DFT results

Nb3Zr4N7 (C2/m, No. 12) by r2SCAN → mean atomic volume 11.6 Å^3/atom
SnGeSeTe, atomically thin sheet, uniaxially strained by -1.6% along a shortest lattice vector by HSE06@PBE (remark: doubtful) → electron affinity 3.22 eV